{"compound": "m-ZrO2", "system": "iridium substituting for zirconium, charge -2, spin 1/2, about C1 symmetry, nucleus: Zr with 7 O at 2.05 to 2.34 Å, 3.63 Å from the atom with the most spin", "method": "DD-PBE0 on HSE06 geometries", "remark": "not checked against measurements; this charge is never the stable one; the sign means little, as η is near 1", "⁹¹Zr quadrupole coupling constant CQ [MHz]": 28.6}
{"compound": "HfZrO4", "space_group": "Pc", "system": "La on Hf's site next to Y on Hf's site, polar orthorhombic phase, Hf and Zr in alternate (001) planes, charge -1, spin 1/2, about C1 symmetry, nucleus: Zr with 7 O at 2.04 to 2.30 Å, 4.04 Å from the atom with the most spin", "method": "r²SCAN on HSE06 geometries", "remark": "this charge is never the stable one", "⁹¹Zr quadrupole coupling constant CQ [MHz]": 22.6, "Voronoi spin population of the atom [electrons]": 0.008}